{"compound": "LaCoAl (001) surface", "space_group": "P2_1/c, No. 14", "system": "thickness t = 10.1 Å", "method": "GGA-PBEsol", "average DOS within approximately ±0.2 eV of the Fermi level [states/eV per atom]": 0.705}
{"compound": "SrLa3Zn2 (101) surface", "space_group": "P4/mmm, No. 123", "system": "thickness t = 14.5 Å", "method": "HSEsol", "remark": "doubtful: it includes the strain energy of another functional's geometry", "surface energy per unit area [J/m2]": 0.85}
{"compound": "Mg2Zn6S2Te5I", "space_group": "P1, No. 1", "system": "dopants close together", "method": "HISS", "calculated HOMO-LUMO gap [eV]": 1.804}
{"compound": "Hf4AlC2Te (11-20) surface", "space_group": "P-6m2, No. 187", "system": "thickness t = 6.7 Å", "method": "r2SCAN meta-GGA", "calculated band-gap energy [eV]": 0.00}
{"compound": "Co4PdNi (11-20) surface", "space_group": "P-6m2, No. 187", "system": "thickness t = 7.6 Å", "method": "GGA-PBEsol", "magnetic moment per atom [μ_B/atom]": 1.33}
{"compound": "LaNi4Zn2 (101) surface", "space_group": "I4/mmm, No. 139", "system": "thickness t = 11.7 Å", "method": "vdW-DF2", "remark": "doubtful: it includes the strain energy of another functional's geometry", "surface energy per unit area [J/m2]": 1.06}
{"compound": "ZnGa2GeO6", "space_group": "P-3m1, No. 164", "system": "neutral Ge-on-Ga antisite defect (Ge(Ga)), calculated in a cell of 40 atoms", "method": "GGA-PBEsol", "calculated largest energy gap near the Fermi level [eV]": 0.230, "calculated HOMO-LUMO gap [eV]": 0.000}
{"compound": "KMnCl3", "space_group": "P4/mbm", "system": "(101) surface, 8.1 Å film", "method": "r2SCAN meta-GGA", "remark": "not the ground state", "IP [eV]": 6.87}